Crystal	Case	Theory	Result
third transition state in the aqueous cleavage of the Hf-O bond of Hf(OH)3-OAl(OH)2(H2O) (a cluster model of doped or mixed HfO2) by H2O2 (keeping its O-O bond)	3 further explicit waters, etchant at 1 mol/L, a path on which the metal first binds the new group; at this point: Hf-O forms and 3 H transfers	ωB97M-V/SMD//B3LYP-D4	Hf(central)–O(leaving) Wiberg index 0.39; charge of the central Hf in Knizia's intrinsic atomic orbital scheme 1.70 e; charge of the departing O atom in the intrinsic atomic orbital basis -0.86 e; Wiberg bond index of the forming Hf–O bond 0.55
second intermediate in the aqueous cleavage of the Hf-O bond of Hf(OH)3-OTi(OH)3 (a cluster model of doped or mixed HfO2) by F⁻	3 further explicit waters, etchant at 1 mol/L, a path on which the metal first binds the new group; at this point: with the bond whole and a new group other than water on the metal	ωB97M-V/SMD//B3LYP-D4	Hf(central)–O(leaving) Wiberg index 0.38; charge of the central Hf in Knizia's intrinsic atomic orbital scheme 1.75 e; charge of the departing O atom in the intrinsic atomic orbital basis -0.81 e; WBI(Hf–F, new bond) 0.61
first transition state in the aqueous cleavage of the Hf-O bond of Hf(OH)3-OZr(OH)3 (a cluster model of doped or mixed HfO2) by H3PO4	3 further explicit waters, etchant at 1 mol/L, a path on which the metal first binds the new group; at this point: Hf-O forms	ωB97M-V/SMD//B3LYP-D4	Hf(central)–O(leaving) Wiberg index 0.94; charge of the central Hf in Knizia's intrinsic atomic orbital scheme 1.80 e; charge of the departing O atom in the intrinsic atomic orbital basis -0.83 e; Wiberg bond index of the forming Hf–O bond 0.06
second transition state in the aqueous cleavage of the Hf-O bond of Hf(OH)3-OAl(OH)2(H2O) (a cluster model of doped or mixed HfO2) by HF with H3O⁺	3 further explicit waters, etchant at 1 mol/L, its parts already together, a path on which the metal first binds the new group; at this point: Hf-O breaks	ωB97M-V/SMD//B3LYP-D4	Hf(central)–O(leaving) Wiberg index 0.10; charge of the central Hf in Knizia's intrinsic atomic orbital scheme 1.85 e; charge of the departing O atom in the intrinsic atomic orbital basis -0.90 e